Calculated properties

Task: estimate the dielectric-dependent r2SCAN hybrid on r2SCAN geometries result for Mg on Ga's site at the P core of the 30° Shockley partial in GaP (F-43m) (Burgers vector 1/6⟨112⟩, line along ⟨110⟩, glide plane (111), core structure: glide set, with its core atoms paired along the line, one defect per 15.4 Å of line) (remark: the same calculation in r2SCAN missed its lab check in Si; includes the potential of a charged line, which depends on the cell).
Answer: binding energy to the dislocation in charge state -1 (positive = attractive) 0.70 eV

Q: What does HSE06 on r2SCAN geometries give for interstitial C atom at the Si-type core of the Frank partial of vacancy character in SiC (carborundum) (P6<sub>3</sub>mc, #186) (4H polytype, b = 1/4[0001], u = ⟨11-20⟩, stacking-fault plane (0001), lowest-energy core model found, linear defect density 1 per 12.3 Å) (remark: the same calculation in r2SCAN missed its lab check in Si; may include the metastable core's own relaxation)?
A: The E<sub>b</sub> to the dislocation (E<sub>b</sub> > 0 attractive), E<sub>F</sub> − E<sub>VBM</sub> = 0.59 eV is 5.41 eV and the E<sub>b</sub> to the dislocation (E<sub>b</sub> > 0 attractive), E<sub>F</sub> − E<sub>VBM</sub> = 2.27 eV is 6.02 eV.

Q: What does r2SCAN on PBEsol geometries give for Re on Nb's site at the 1/2⟨111⟩ screw dislocation in Nb (Im-3m) (Burgers vector 1/2⟨111⟩, line along ⟨111⟩, one defect per 8.5 Å of line) (remark: this method missed its lab check in other metals; only the best place tried, as it's hardly bound or is repelled)?
A: The defect–dislocation interaction energy, with attraction counted as positive is -0.03 eV.

Q: What does HSE06 on r2SCAN geometries give for Sn on Si's site at the Frank partial of vacancy type in Si (Fd-3m) (Burgers vector 1/3⟨111⟩, line along ⟨110⟩, fault plane (111), core structure: 5/7 ring, with every atom fourfold, one defect per 15.4 Å of line) (remark: the same calculation in r2SCAN missed its lab check)?
A: The binding energy to the dislocation in charge state 0 (positive = attractive) is 0.70 eV.